{"compound": "(11-20)-oriented NbVN₂ surface", "space_group": "P3m1, no. 156", "system": "t_film = 6.1 Å", "method": "DFT (PBEsol)", "surface energy [J/m2]": 1.66}
{"compound": "(010)-oriented Al₂B₃P₅ surface", "space_group": "Cm, no. 8", "system": "t_film = 5.1 Å", "method": "PET-MAD-S 1.6 (machine-learned potential)", "surface energy [J/m2]": 1.18}
{"compound": "CsRb", "space_group": "P21/m", "system": "(010) surface, 12.6 Å film", "method": "DFT (PBE)", "surface energy [J/m2]": 0.16}
{"compound": "(110)-oriented Cs₂TlFeF₆ surface", "space_group": "Fm-3m, no. 225", "system": "t_film = 6.6 Å", "method": "MACE-MPA-0 (machine-learned potential)", "surface energy [J/m2]": 0.22}
{"compound": "CdZnS2", "space_group": "R3m", "system": "(11-20) surface, 7.9 Å film", "method": "DFT (PBEsol)", "surface energy [J/m2]": 0.41}
{"compound": "(100)-oriented ZrVSi₂ surface", "space_group": "Pmn2₁, no. 31", "system": "t_film = 7.3 Å", "method": "DFT (PBE)", "remark": "doubtful: it includes the strain energy of another functional's geometry", "surface energy [J/m2]": 1.77}
{"compound": "(100)-oriented Co₂GeSi surface", "space_group": "P2₁, no. 4", "system": "t_film = 4.5 Å", "method": "DFT (PBE)", "surface energy [J/m2]": 1.41}
{"compound": "(11-20)-oriented TaNbC₂ surface", "space_group": "P-6m2, no. 187", "system": "t_film = 7.6 Å", "method": "DFT (PBE)", "remark": "doubtful: it includes the strain energy of another functional's geometry", "surface energy [J/m2]": 2.50}
{"compound": "(100)-oriented La₄BiSb surface", "space_group": "I4mm, no. 107", "system": "t_film = 4.7 Å", "method": "DFT (PBE)", "surface energy [J/m2]": 0.77}
{"compound": "(010)-oriented Pd₂GeSi surface", "space_group": "P2₁/m, no. 11", "system": "t_film = 3.5 Å", "method": "PET-OMat-S (machine-learned potential)", "surface energy [J/m2]": 0.93}
{"compound": "(100)-oriented Ga₄AlAs₅ surface", "space_group": "I-4, no. 82", "system": "t_film = 18.0 Å", "method": "DFT (PBEsol)", "surface energy [J/m2]": 1.00}
{"compound": "(10-10)-oriented zirconium mononitride surface", "space_group": "P6₃/mmc, no. 194", "system": "t_film = 11.0 Å", "method": "DFT (r2SCAN)", "remark": "doubtful: it includes the strain energy of another functional's geometry", "surface energy [J/m2]": 2.21}
{"compound": "(11-20)-oriented Ga₄P₂AsSb surface", "space_group": "R3m, no. 160", "system": "t_film = 8.1 Å", "method": "DFT (PBE)", "surface energy [J/m2]": 0.49}
{"compound": "(110)-oriented CsCl-type RuTi surface", "system": "t_film = 4.3 Å", "method": "PET-OMAD-S (machine-learned potential)", "surface energy [J/m2]": 2.42}
{"compound": "(100)-oriented tantalum monoarsenide surface", "space_group": "I4₁md, no. 109", "system": "t_film = 3.4 Å", "method": "DFT (PBE)", "remark": "doubtful: it includes the strain energy of another functional's geometry", "surface energy [J/m2]": 1.63}
{"compound": "(010)-oriented HfTiN₂ surface", "space_group": "Pmmn, no. 59", "system": "t_film = 8.7 Å", "method": "DFT (PBEsol)", "surface energy [J/m2]": 1.65}